Compound & Symmetry & System & Method & Remark & Result \\
\hline
reaction SiCl* + H* → HCl* + Si* on Co(0001) & - & - & harmonic transition-state theory on RPBE//rev-vdW-DF2 & the path may rise further; only an estimate, as no saddle converged & log10 k_fwd (s⁻¹ per site, unit coverages) at 200 °C -13.3; log10 k_fwd (s⁻¹ per site, unit coverages) at 300 °C -8.4; log10 k_fwd (s⁻¹ per site, unit coverages) at 400 °C -4.9; log10 of the reverse rate coefficient in s⁻¹ per surface site at 300 °C, for unit coverages of the reacting species 6.5 \\
gas-phase dissociation AlMe2(hfac) → AlMe2 + hfac & - & hfac: hexafluoroacetylacetonato & B2GP-PLYP-D3(BJ)//ωB97X-D3(BJ) & not checked against measurements & bond dissociation energy at 0 K 6.15 eV \\
Ni/Si-terminated NiSi(111) with O in a subsurface interstitial position & - & axes b < a < c, the most weakly bound atom of an adsorbed layer of 5.2 O atoms/nm² (4 per cell), with the others left on the surface, most stable site up to 2.15 Å deep & rev-vdW-DF2 & the layer reconstructs the surface, and other reconstructions may be lower & O height above the topmost atoms of the clean surface -0.60 Å; O–Si nearest-neighbour distance 1.77 Å; O–Ni nearest-neighbour distance 1.95 Å; distance between O and its nearest O neighbour in the adsorbed layer 2.32 Å; Bader charge of the oxygen atom -1.48 e \\
copper & Fm-3m & equitriaxial tensile stress state & PBEsol & not checked against measurements & ideal hydrostatic tensile strength (first maximum of the true stress) 24.2 GPa; mean linear engineering strain at peak stress 14 % \\
the gas-phase dissociation ZrOCl2⁻ → ZrCl2⁻ + O & - & - & ωB97M-V//ωB97X-D3(BJ) & not checked against measurements & D(0 K) 8.00 eV \\
NaCl-type Ga0.75Sc0.25N with Gd substituting 16.7% of the cations & - & zero stress, one Ga28Sc12Gd8N48 special quasirandom structure (SQS) & HSE06 on r²SCAN+rVV10 geometries & not checked against measurements; 4f levels left out & ΔEv relative to wurtzite (anion alignment) 0.60 eV; shift of the conduction band minimum from its wurtzite-phase value, referenced to the anions -0.05 eV \\
indium mononitride & - & P dopant on an In site (P_In), +2 charge state, 1 × 10²⁰ defects per cm³, at 300 K within the relaxation time approximation, excluding scattering by free carriers & HSE06 (partly with r²SCAN force constants) + T-matrix and Boltzmann transport & the same calculation in r2SCAN missed its lab check on dopants that give free carriers; the defect's scattering is probably a little low & frequency below which phonons contribute 50% of κL 1.5 THz; phonon mean free path at 50% cumulative thermal conductivity 590 nm \\
isolated Rh adatom on clean Ta-terminated θ-TaN(0001) & - & - & rev-vdW-DF2 & - & closest Ta separation at the diffusion saddle point (lowest-barrier hop) 2.46 Å; adatom height at the transition state of the easiest hop, relative to the clean surface's outermost atom 1.90 Å; Bader charge at the saddle point for the most favorable hop -0.87 e; unsigned Hirshfeld spin moment of the adatom in the transition state for the easiest hop 0.00 μB \\
clean Mo(110) & - & Cl atom (in Cl3Si; bonded to Si, and to Mo of the surface) of the adsorbed product of the step SiCl4 → SiCl3* + Cl*, adsorbed at a surface density of 0.89 × 10¹⁴ per cm² & r²SCAN ΔSCF on r²SCAN+rVV10 geometries & its lab check passed, but had no case like this; the product may have lower forms & Cl 2p3/2 core-level binding energy relative to EF (calibrated against one experimental peak) 199.37 eV \\
gaseous Fe(CO)4(NCMe)⁻ & - & doublet, in loosely held pieces, anion of: (acetonitrile)tetracarbonyliron & ωB97X-D3(BJ) & - & zero-point vibrational energy 2.147 eV \\
LiPd2Sn & Fm-3m & r2SCAN structure & LAK & the lattice has imaginary phonons at 295 K in one or more functionals & mean Fermi velocity vF 10.0 ×10⁵ m/s \\
beta-Si3N4 & P63/m & interstitial Ag, net spin 0 μB at charge +1 and 1 μB at charge 0 & HSE06 & - & (+/0) level relative to the valence band maximum 4.49 eV; (+/0) level's depth below the conduction band minimum 1.28 eV \\
clean surface of InGaZnO4 in the amorphous phase & - & Ta atom (bonded to 5 N, and to O of the surface) of intact adsorbed Ta(NMe2)5, adsorbed at a surface density of 0.86 × 10¹⁴ per cm² & r²SCAN+rVV10 & one small patch, and a learned potential made the glass; partly dissociated, with a bond stretched by over 18%; at best metastable, as a reacted form is lower; a bond of the surface opens & d_min(Ta–N) 2.00 Å; length of the longest tantalum–nitrogen bond 2.48 Å; d(Ta–O_surf) 1.92 Å; height h above the top non-H atom of the adsorbate-free slab 1.5 Å \\
Si(100)(2×1) with 0.5 ML OH and 0.5 ML H paired on each dimer, with OH confined to one side of the row & - & O atom (in CO2; bonded to C) of reacted CO2 (inserted into a surface Si-Si bond), adsorbed at a surface density of 0.85 × 10¹⁴ per cm² & r²SCAN ΔSCF on r²SCAN+rVV10 geometries & not checked against measurements; other products may be lower & initial-state component of the O 1s binding energy shift with respect to O bound to C in gaseous CO2 -1.98 eV \\
monoclinic hafnium(IV) oxide & P21/c & Te dopant on an O site (Te_O), 4-coordinate O site, mean O–Hf bond length 2.20 Å, spin-only moments 0 μB (charge +6) and 1 μB (charge +5) & HSE06 & it has rearranged away from the named sites; one charge is never the lowest (negative U); an unsure charge correction; such energies were too low in their lab check & photon energy of vertical emission on electron capture at charge +6, if radiative 2.24 eV \\
Si dangling bond (backed by two Si and one O) with P in place of the Si near the interface of HfO2 on Si(001) & - & 0.6 Å above the lower Si(001)/HfO2 interface, in the Si, interface 2 & TASK & one site in one model; one charge is only metastable; the same calculation in HSE06 missed its lab check & E(+1/0) − EV, with EV of Si -0.70 eV \\
a-SiO2 (normal density, bond-switching model) & - & reaction Si-O + HF → Si-F + H-O of one molecule with one Si-O bond, breaking one 1.64 Å bond, chosen for its low saddle-point energy, between an attacked Si with 4 O ligands and a leaving O linking 2 Si at an angle of 129° & PBE0-D3(BJ) on r²SCAN+rVV10 geometries & barely checked against measurements; the glass is a bond-switching model; probably about 0.2 eV too low, to judge by coupled cluster on molecules; the highest of 2 saddles & transition-state energy relative to the gas-phase molecule and pristine glass 0.46 eV; ETS − E(lowest state of the molecule beside the bond) 0.94 eV \\
amorphous InGaZnO_x (In/Ga/Zn molar ratio 4/1/1) & - & 102 O atoms, quenched sample no. 3, free of defects & r²SCAN with semicore states & such values missed their lab check; a learned potential made the glass & absolute oxygen-17 quadrupolar coupling C_Q averaged over all oxygen atoms 3.24 MHz; mean absolute ¹⁷O quadrupolar coupling constant C_Q over the 34 sites coordinated by 3 metal atoms 4.75 MHz; mean absolute ¹⁷O quadrupolar coupling constant C_Q over the 67 sites coordinated by 4 metal atoms 2.51 MHz \\
clean NiAl(110) & - & Si atom (in CH3Cl2Si; bonded to C and 2 Cl, and to Ni of the surface) of reacted SiMeCl3 (split into CH3Cl2Si (on Ni) and Cl (on Al and Ni)), adsorbed at a surface density of 1.08 × 10¹⁴ per cm² & r²SCAN+rVV10 & other products may be lower & Si–C bond length 1.86 Å; d_min(Si–Cl) 2.15 Å; length of the longest silicon–chlorine bond 2.18 Å; d(Si–Ni_surf) 2.18 Å; height h above the top non-H atom of the adsorbate-free slab 2.1 Å \\
solid Y(C5Me5)2(C6H8N) (C6H8N has SMILES Cc1ccc(C)[n-]1) & - & molecular crystal, space group P21/c, 4 formula units per primitive cell & rev-vdW-DF2 & this method missed its lab check on differences between like compounds; this functional's sublimation energies depend on the pseudopotentials & magnitude of the static lattice energy (vibrations neglected) 151.6 kJ/mol; enthalpy of sublimation at 298 K, estimated as the static sublimation energy minus 2RT 146.6 kJ/mol; E(unrelaxed isolated molecule) − E(crystal per molecule) 157.9 kJ/mol; energy change upon gas-phase geometry optimization of a molecule extracted from the crystal -6.3 kJ/mol \\
gas-phase reaction RhCp(C2Me2)(CO) → RhCp(CO) + butyne & - & C2Me2: 2-butyne, butyne: 2-butyne & CCSD(T)//PBE0-D3(BJ) & not checked against measurements; a ground state's spin is unsure & bond-breaking enthalpy at 298 K 191.2 kJ/mol \\
polar orthorhombic (space group No. 29) ZrO2 co-substituted with Al (12.5% of cation sites) and Ge (6.25% of cation sites) plus compensating O-site vacancies (3.12% of O sites) & - & zero stress, one Zr26Al4Ge2O62 special quasirandom structure (SQS) & r2SCAN & not checked against measurements; the polar phase is strongly distorted; uncertain, as one strain is very soft & BH 120 GPa; shear modulus G (VRH) 50 GPa \\
a-Al2O3 (7.2 F/nm²) & - & etch step *AlF + HCl(g) → *AlF-Cl + H (on 1 O) (HCl splitting its H-Cl bond), at a site with one Al that starts bonded to F at 1.78, O at 1.80, O at 1.88, O at 1.88 and O at 1.88 Å, 1.11 nm² cell & transition-state theory on HSE06-D3(BJ)//r²SCAN+rVV10 & not checked against measurements; a lower path may exist; a surface atom is also pulled from its site; one patch of a glass that a learned potential made; one site of one small amorphous model; the surface is metastable, as it has a lower form & log₁₀ of the barrier-crossing rate (s⁻¹ per free site) from the gas phase at 250 °C and 1 Torr 4.8; log₁₀ of the barrier-crossing rate (s⁻¹ per free site) from the gas phase at 600 °C and 1 Torr 4.1; base-10 logarithm of the first-order rate constant in s⁻¹ for reaction of the adsorbed reactant at 25 °C 6.1; base-10 logarithm of the first-order rate constant in s⁻¹ for reaction of the adsorbed reactant at 250 °C 9.1; base-10 logarithm of the first-order rate constant in s⁻¹ for reaction of the adsorbed reactant at 600 °C 10.6 \\
H-transfer step from adsorbed SiHF3 to the Ir(111) surface, SiHF3* → SiF3* + H* & - & - & harmonic transition-state theory on rev-vdW-DF2 & this method missed its lab check on barriers; the path may rise further; it probably has a faster way to split; only an estimate, as no saddle converged & log10 of the forward rate coefficient in s⁻¹ at 200 °C 12.0; log10 of the forward rate coefficient in s⁻¹ at 300 °C 12.1; log10 of the forward rate coefficient in s⁻¹ at 400 °C 12.1; log10 of the reverse rate coefficient in s⁻¹ per surface site at 300 °C, for unit coverages of the reacting species -0.4; log10 of the reactive sticking coefficient at 300 °C -1.4 \\